{"compound": "alpha-Al2O3", "space_group": "R-3c", "system": "Y on Al's site next to a vacancy of Al, charge -3", "method": "DFT-r2SCAN", "remark": "such values missed their lab check", "initial-state O 1s binding-energy shift from the perfect crystal (one atom 3.0 Å from the defect's centre) [eV]": -2.56, "initial-state O 1s binding-energy shift from the perfect crystal (one atom 3.1 Å from the defect's centre) [eV]": -1.74, "initial-state O 1s binding-energy shift from the perfect crystal (one atom 3.5 Å from the defect's centre) [eV]": -2.31, "initial-state O 1s binding-energy shift from the perfect crystal (one atom 4.0 Å from the defect's centre) [eV]": -1.19, "initial-state O 1s binding-energy shift from the perfect crystal (one atom 4.1 Å from the defect's centre) [eV]": -2.15, "initial-state O 1s binding-energy shift from the perfect crystal (one atom 4.3 Å from the defect's centre) [eV]": -2.14}